First-principles data

Task: estimate the RPBE-D3//r²SCAN+rVV10 result for F2 adsorbed on silicon (100)-(2×1) terminated with one H per dimer atom (coverage 0.85 per nm², reacted: split into 2 × F (on Si), 1 F-F bond opened) (remark: not checked against measurements).
Answer: reactive adsorption energy relative to the gas-phase molecule (negative = exothermic) -7.55 eV